Task: estimate the HSE06-D3(BJ)//r2SCAN+rVV10 result for the etch step (*O)3Si(OCH3) + H2O(g) → (*O)3Si(OH) + CH3OH(g) (H2O replacing OCH3) on α-cristobalite SiO2(101) with 4.9 OCH3 per nm² (1.63 nm² cell) (remark: r2SCAN+rVV10 missed its lab check on barriers).
Answer: activation energy E_a with respect to the adsorbed reactant state 1.56 eV, TS energy relative to isolated reactants 1.14 eV and energy barrier for the back reaction from the adsorbed product complex 1.36 eV

Task: estimate the HSE06 on r2SCAN+rVV10 geometries result for V-doped 2H-MoSe2 (P63/mmc) with 4.17% of Mo sites substituted (6.7×10²⁰ cm⁻³) (bulk layered crystal, periodic array of neutral dopants, at the undoped r2SCAN+rVV10 lattice, no spin-orbit coupling) (remark: not checked against measurements; the sampled k-points may miss some valleys).
Answer: E_V − E_F (undoped host with the same number of holes in jellium) 0.320 eV

Task: estimate the DLPNO-CCSD(T)/CBS//B3LYP-D4 plus ωB97M-V/SMD solvation result for the aqueous conversion of CH3C(O)OOH + Si(OH)3(SiH(SiH3)2) into CH3COOH + Si(OH)3(OSiH(SiH3)2) (undissociated molecules at 1 mol/L in pure water, no explicit solvent) (remark: checked against only a few measurements).
Answer: Gibbs free energy of reaction at 25 °C -529.7 kJ/mol

Task: estimate the r2SCAN ΔSCF on r2SCAN+rVV10 geometries result for a surface Si atom (bonded to 3 Si, and to Cl and W of the adsorbate; 0.6 Å below the adsorbate-free surface's top heavy atom; one of 2 alike) beside reacted WCl5 (split into Cl3W (on Si) and 2 × Cl (on Si)) on Si(100)-p(2×2) (clean, buckled dimers) (coverage 0.85 per nm²) (remark: its lab check passed, but had no case like this; other products may be lower).
Answer: binding energy E_b of the silicon 2p3/2 level with respect to the vacuum level of the surface without adsorbates (calibrated to one measured line) 105.15 eV, ΔE_B(Si 2p3/2) relative to the substrate line 0.91 eV, ΔBE_initial(Si 2p3/2) vs. substrate peak 0.84 eV and final-state contribution to the Si 2p3/2 core-level shift relative to the substrate peak 0.07 eV

Q: What does r2SCAN+rVV10 give for the band of the C-H stretch of CH bonded to two C (one mode per cell) at the reacting site before the step C5H5* + H* → CpH (earlier: CpH dissociates at a bond to H) on bare Ru(0001) surface (1.0 nm² cell) (remark: not checked against measurements)?
A: The out-of-plane IR intensity per cell is 0.6 km/mol.

Task: estimate the DD-r2SCAN result for Fe on Ti's site in rutile TiO2 (space group P42/mnm) (net spin 4 μB at charge 0 and 5 μB at charge -1) (remark: depends on the cell's size).
Answer: mass-weighted displacement ΔQ between charge states 0 and -1 2.37 amu^½ Å and peak atomic displacement for the 0/-1 charge-state pair 0.14 Å

Q: What does PBEsol (partly with r2SCAN force constants) + T-matrix and Boltzmann transport give for interstitial Si in BN (space group F-43m) (charge +2, no free-carrier scattering) (remark: the same calculation in r2SCAN missed its lab check on dopants that give free carriers; the defect's scattering is probably a little low; rough, as it's largely extrapolated to long waves; from a small supercell, whose images affect the defect strongly)?
A: The lattice thermal conductivity κ_L (300 K, 1e21 defects/cm³) is 62.3 W/mK.

Task: estimate the hybrid DFT (HSE06) result for Au on Hf's site in HfZrO4 (space group Pc) (net spin 1 μB at charge 0 and 0 μB at charge -1) (remark: the host also self-traps holes; such energies were too low in their lab check).
Answer: vertical emission energy for radiative capture of a hole by the defect in charge state -1 0.39 eV and vertical hole photoionization energy of the defect in charge state 0 2.65 eV

Task: estimate the HISS + transition-state theory with a kT/h prefactor result for Si3N4/Si(001) interface with a nearby nitrogen vacancy (0.5 Å into the Si from interface 2, total charge +1, reaction: among the atoms of the N vacancy + H2, a step that breaks Si-Si and H-H and forms Si-H, Si-H and Si-H) (remark: one path at one site in one model; a more direct path may be much lower; not checked against measurements).
Answer: log10 of the ZPE-corrected forward rate constant in s⁻¹ at 125 °C 7.8, log10 of the ZPE-corrected forward rate constant in s⁻¹ at 400 °C 10.1, log10 of the backward rate constant in s⁻¹, including ZPE correction, at 125 °C -7.5 and log10 of the backward rate constant in s⁻¹, including ZPE correction, at 400 °C 1.1

Task: estimate the r2SCAN with half a core hole result for an O atom (neighbours In at 2.02 Å (which has 4 O), In at 2.09 Å (5 O), In at 2.16 Å (5 O); 2.61 Å from the defect) at an O vacancy (charge 0; the missing O was bonded to 1 In, 1 Ga and 1 Zn; nearest metals Zn at 1.6 Å, Ga at 1.6 Å, In at 2.2 Å, Ga at 3.2 Å and Ga at 3.7 Å) in amorphous In-Ga-Zn oxide (In:Ga:Zn = 3:2:1) (remark: such values missed their lab check; a learned potential made the glass).
Answer: shift in the O K-edge absorption threshold with respect to the same atom without the defect -0.46 eV and O K-edge XAS centroid shift vs. the same atom in the defect-free structure -0.16 eV

Q: What does r2SCAN-D4//ωB97X-D3(BJ) give for the gas-phase ligand exchange via proton transfer Ga(CH3)3 + HN(CH3)2 → Ga(N(CH3)2)(CH3)2 + CH4?
A: The 298 K reaction enthalpy is -74.5 kJ/mol.

Task: estimate the transition-state theory on HSE06-D3(BJ)//r2SCAN+rVV10 with a CCSD(T) cluster correction result for the etch step (*N)2(*NH)Ge(NH2) + HCl(g) → (*N)2(*NH)GeCl + NH3(g) (HCl replacing NH2; Ge in place of the reacting Si atom) on β-Si3N4(0001) with 6.0 NH2 and 6.0 NH per nm² (1.50 nm² cell) (remark: r2SCAN+rVV10 missed its lab check on barriers; a higher saddle may lie on the way; the saddle covers only a later part of the step).
Answer: log10 of the elementary-step rate per free surface site in s⁻¹ from the gas at p = 1 Torr and T = 250 °C -4.0 and log10 of the elementary-step rate per free surface site in s⁻¹ from the gas at p = 1 Torr and T = 600 °C -1.3

Task: estimate the HSE06 on r2SCAN geometries result for an O atom (bonded to 2 In and 1 Ga; 3.13 Å from the defect) at interstitial H (charge -1; as H on metal; nearest metals In at 1.9 Å, In at 2.0 Å, Ga at 3.2 Å, Ga at 3.2 Å and In at 3.5 Å) in amorphous indium gallium oxide with an atomic In:Ga ratio of 1:2 (remark: such values missed their lab check; a learned potential made the glass; usually not the lowest form at this charge; includes a lasting rearrangement of the glass).
Answer: nuclear quadrupole coupling constant C_Q of ¹⁷O 5.94 MHz

Task: estimate the r2SCAN+rVV10 result for an O atom (bonded to Ru, and to Ga of the surface; one of 2 alike) of intact adsorbed RuO4 on clean (110) surface of GaAs (coverage 0.74 per nm²) (remark: partly dissociated, with a bond stretched by over 18%; a bond of the surface opens).
Answer: internuclear distance of the oxygen-ruthenium bond 1.89 Å, length of the O-Ga bond to the substrate 1.89 Å and vertical distance above the highest heavy atom of the adsorbate-free surface 0.5 Å

Task: estimate the harmonic transition-state theory on optB88-vdW//rev-vdW-DF2 result for the reaction Rh(acac)(cod)* → Rh(CH3C(O)CHC(CH2)O)(cod)* + H* on Rh(211) precovered with 1.1 acac per nm² (1.78 nm² cell, acac: acetylacetonate, cod: 1,5-cyclooctadiene) (remark: the same calculation in rev-vdW-DF2 missed its lab check on clean surfaces' barriers; may be too fast, as any rise to the separated fragments isn't counted).
Answer: log10 of the rate constant of the forward reaction in s⁻¹ at 200 °C 8.6, log10 of the rate constant of the forward reaction in s⁻¹ at 300 °C 9.3, log10 of the rate constant of the forward reaction in s⁻¹ at 400 °C 9.8 and log10 of the reactive sticking probability at 300 °C, assuming no blocking by the layer 0.0

Task: estimate the RPBE result for a single Pd adatom at a close-packed step of Pt(100).
Answer: step attachment energy at the ascending step edge, relative to the terrace (negative if bound to the step) -0.044 eV